{"formula": "Al2GaInAs2Sb2", "sg": "Fmm2", "xc": "HSE06@PBE", "theoretical bandgap energy [eV]": 0.68}